First-principles data

compound	space group	method	interband contribution to ε2 at 0.5 eV	interband contribution to ε2 at 0.75 eV	interband contribution to ε2 at 1 eV	interband contribution to ε2 at 1.25 eV	interband contribution to ε2 at 1.5 eV	interband contribution to ε2 at 2 eV
La3As2S	Immm	r²SCAN+rVV10	1.9	0.48	0.22	0.13	0.20	4.3